Simulation summary

Compound; Symmetry; Functional; Result
AgZnAl₂; P2/m; DFT (r2SCAN); "bare conduction-electron plasma energy E_p 8.85 eV; lowest principal unscreened plasma frequency 7.38 eV; lowest plasmon energy 14.18 eV; localized surface plasmon resonance quality factor −ε_1/ε_2 at 633 nm 1.1; solar absorptance of an opaque sample 19 %; visible light transmittance of a 10 nm film 17 %"
Tl3HoSb2Se6; C2/m; r²SCAN+rVV10 shifted to the HSE06 gap; "principal refractive index at 589 nm (34° from a) 4.94; RI at 589 nm (17° from the c axis) 4.97; refractive index along the b axis at 589 nm 5.04"